With r2SCAN, with independent particles, we obtain for L12 MnPt3 (Pm-3m) an imaginary part of the film's refractive index at 248 nm of 2.45 and a film RI at 248 nm of 1.11.

With r2SCAN, with independent particles, we obtain for Ga1 Mn1 V6 (P4/mmm) an imaginary part of the film's refractive index at 248 nm of 3.07 and a film RI at 248 nm of 1.51.

Calculations on monoclinic CoV2O6 with r2SCAN+U with the gap of HSE06, with independent particles yield an imaginary part of the film's refractive index at 248 nm of 1.56 and a film RI at 248 nm of 2.69.

With r2SCAN, with independent particles, we obtain for V7(PO4)6 (P-1) an imaginary part of the film's refractive index at 248 nm of 0.17 and a film RI at 248 nm of 2.01.